spinel cadmium aluminum oxide was studied in HSE06, where its calculated Eg (direct) equals 4.49 eV and its calculated band-gap energy (incl. SOC) equals 4.49 eV. Within HSE06, MoSb14O24 in P1 is found to have a calculated Eg (direct) of 4.17 eV, a ρ of 4.77 g/cm3 and a decomposition energy (negative if stable) of 44 meV per atom. Within r²SCANh, CuIn3Sb2Te2 in P-4m2 is found to have a calculated Eg (direct) of 0.58 eV, a ρ of 5.78 g/cm3 and a decomposition energy (negative if stable) of 10 meV per atom. In experiments on LiInTe2 (I-42d), the band gap is 1.46 eV (chalcopyrite) and the density is 4.87 g/cm³ (tetragonal). LiInTe2 in I-42d was studied in HSE06+D3, where its calculated Eg (direct) equals 2.47 eV, its ρ equals 5.08 g/cm3 and its decomposition energy (negative if stable) equals -23 meV per atom. Within HSE06, Zn3TeS2 in Cc is found to have a calculated Eg (direct) of 2.58 eV. Within HSE06, ZnMoO2 in C2/m is found to have a calculated Eg (direct) of 1.64 eV, a calculated band-gap energy (incl. SOC) of 1.10 eV, a ρ of 7.00 g/cm3 and a decomposition energy (negative if stable) of 231 meV per atom. Within r²SCAN+U+rVV10, rhodium tribromide in P6_3/mcm is found to have a calculated Eg (direct) of 1.27 eV and a calculated band-gap energy (incl. SOC) of 1.13 eV. Li4TeO5 in P-1 was studied in HSE06, where its calculated Eg (direct) equals 5.08 eV.